Computed values

| crystal | symmetry | case | theory | remark | result | observed |
|---|---|---|---|---|---|---|
| ordered ZnS₀.₂₅Se₀.₇₅ | I4̄2m | neutral selenium-site vacancy (site 1 of 2), 32-atom cell | DFT-HSE06 | - | theoretical widest band gap in the vicinity of the Fermi level 2.413 eV; theoretical energy gap between occupied and unoccupied states 2.413 eV | - |
| Hf₃Si₂ | P4/mbm | palladium dopant on a silicon site, 1 in 12 | DFT-r2SCAN | - | a 7.026 Å; lattice parameter c 3.664 Å; ⟨d⟩ from the doped site to its 9 NNs 2.777 Å; per-atom volume change ΔV/V0 0.811 % | - |
| Ni₃Zn₃Ga | R3̄m | - | BLYP | doubtful: it includes the strain energy of another functional's geometry | E_form -0.22 eV/atom | - |
| Zr₆B₂CS₃ (1 0 0) | C2/m | 22.5 Å film | DFT-HSE06 | doubtful: it includes the strain energy of another functional's geometry | surface energy 1.29 J/m² | - |
| Al₃PAs₂ (101̄0) | P6₃mc | 10.3 Å film | DFT-r2SCAN | - | electron affinity χ 3.76 eV | - |
| MgAc₂O₄ | I4/mmm | - | DFT-HSE06 | - | theoretical minimum direct band gap 4.078 eV; harmonic average of the effective mass of holes over crystal directions 1.354 m_e | - |
| Ti₂Ru₃Ga (101̄0) | P3̄m1 | 3.7 Å film | r²SCAN+SOC | - | E_vac − EF 4.31 eV | - |
| La₃PdIn₁₁ | P4/mmm | neutral indium-site vacancy (site 3 of 4), 30-atom cell | DFT-r2SCAN | - | mean radial displacement of the defect's first coordination shell (positive outward) -0.025 Å; largest displacement of a host atom 0.092 Å | - |
| WMn₂Pt₉ | P4/mmm | - | DFT-PBEsol | - | electronic density of states near the Fermi level (within about 0.4 eV) 0.761 states/eV per atom; spin polarisation of the electronic states near the Fermi level 29.07 %; maximum local spin moment 3.849 μ_B | - |
| NbWSSe3 | Pmn21 | sheet, 4 layers | HSE06+D3(BJ) | doubtful | E_vac − EF 5.71 eV | - |
| W2Mo3Se10 | - | Ta substituting for Mo (site 3 of 3) in a sheet, 11.1% Ta | DFT-r2SCAN | - | vertical height h between the lowest and highest atoms 3.346 Å; ⟨d⟩ from the doped site to its 6 NNs 2.571 Å; ΔA_atom/A_atom 0.413 % | - |
| Al₃B₃P₄As₂ | Cm | neutral aluminum-site vacancy (site 1 of 3), 48-atom cell | DFT-HSE06 | - | theoretical widest band gap in the vicinity of the Fermi level 0.448 eV; theoretical energy gap between occupied and unoccupied states 0.000 eV | - |
| half-Heusler LuPdBi | F-43m | - | DFT-r2SCAN | - | volume per atom 24.1 Å³/atom | - |
| BaCaCoN₂ | C2/m | - | DFT-r2SCAN | - | mean Co–neighbor distance (3 nearest neighbors) 1.845 Å | - |
| NaMg2AlSeS3 | Cm | - | DFT-PBEsol | - | Voigt–Reuss–Hill shear modulus 13.05 GPa; aggregate Young's modulus Y (VRH) 35.55 GPa; Poisson's ratio (Voigt–Reuss–Hill average) 0.362; polycrystalline longitudinal elastic wave velocity vl 4.980 km/s; transverse sound velocity vt of the polycrystalline aggregate 2.314 km/s; Debye characteristic temperature from elastic data 271.6 K | - |
| CrB-type NbB (1 0 0) | - | 8.2 Å film | DFT-r2SCAN | - | E_vac − EF 4.00 eV | NbB (Cmcm): work function = 3.58 eV (extrapolated to 0 K from linear high-temperature dependence) |
| FrNbF₆ (112̄0) | R3̄ | 8.1 Å film | DFT-PBEsol | - | electron affinity χ 3.81 eV | - |
| Ca5MnP4 | Cm | - | MACE-MPA-0 (machine-learned potential) | not the ground state | Voigt–Reuss–Hill shear modulus 24.78 GPa; aggregate Young's modulus Y (VRH) 62.75 GPa; Poisson's ratio (Voigt–Reuss–Hill average) 0.266; polycrystalline longitudinal elastic wave velocity vl 5.474 km/s; transverse sound velocity vt of the polycrystalline aggregate 3.090 km/s; Debye characteristic temperature from elastic data 353.4 K | - |
| TiPt4Se10 | P-3m1 | Al substituting for Pt (site 1 of 2), 1 in 12 | HISS | - | electronic density of states near the Fermi level (within about 0.4 eV) 0.107 states/eV per atom | - |
| TaMoN | P4/nmm | rhenium dopant on a tantalum site, 1 in 8 | DFT-PBEsol | - | substitutional energy 3.30 eV | - |
| Cd₃S₂Se | Immm | neutral sulfur-site vacancy, 30-atom cell, from the pure elements | DFT-r2SCAN | - | defect formation enthalpy ΔHf 2.71 eV | - |
| LaTiAlGe₂ | I4̄m2 | - | DFT-r2SCAN | - | electronic density of states near the Fermi level (within about 0.2 eV) 0.655 states/eV per atom | - |
| Sc₄O₅ | I4/m | - | MACE-MPA-0 (machine-learned potential) | - | E_form -3.34 eV/atom | - |
| SrCuZn₃ (1 0 0) | Cmcm | 6.0 Å film | DFT-HSE06 | - | theoretical band gap 0.00 eV | - |